alpha-CoSO₄; r²SCAN; net magnetization 0.50 Bohr magnetons per atom
VPbGe₂ (P4̄m2), lattice parameters set to PbSiGe₂ values; r²SCAN; net magnetization 0.24 Bohr magnetons per atom
Mn₃Mg₂LiO₈ (R3m); PBE+U; net magnetization 0.71 Bohr magnetons per atom
TiMnO₂Br₂ (Pmm2), biaxially strained by +1% in the (001) plane; vdW-DF; net magnetization 0.83 Bohr magnetons per atom
ReWS₃Te (P3m1); PBE+D3(BJ); net magnetization 0.07 Bohr magnetons per atom
Eu₄BaCl₁₀ (I4/mmm); PBE+U; net magnetization 1.87 Bohr magnetons per atom
MoFe2B4 (Immm), +1.5% uniaxial strain along [001], other dimensions held; PBEsol; net magnetization 0.20 Bohr magnetons per atom
CrAgSeTe (R3m), biaxially strained by +3% in the (0001) plane; MS2; net magnetization 0.75 Bohr magnetons per atom